First-principles data

Crystal	Case	Theory	Remark	Result
GaN(0001) with H2O adsorbed on a quarter of the first-layer Ga atoms and OH on all the others	C atom (in C6H8N, which has no bond to the surface; bonded to H and 2 C; one of 5 alike) of reacted aniline (turned into C6H8N (with H from the slab, with no bond to the surface)), coverage 0.95 per nm²	r2SCAN on r2SCAN+rVV10 geometries	the slab has an unscreened polarization field; the surface is metastable, as it has a lower form; other products may be lower	Bader charge on C in the ground state 0.06 e; Bader charge of C with the core hole (hole charge included) -1.24 e; adsorbate Bader electron gain in the core-hole state (overstates charge transfer) 0.08; range (max − min) of C 1s shifts over like atoms in the initial-state approximation 0.19 eV
bare Cu(111) surface	C atom (bonded to 3 H and O; one of 4 alike) of intact adsorbed Ti(OMe)4, coverage 1.14 per nm²	r2SCAN on r2SCAN+rVV10 geometries	-	Bader charge on C in the ground state 0.48 e; range (max − min) of C 1s shifts over like atoms in the initial-state approximation 0.08 eV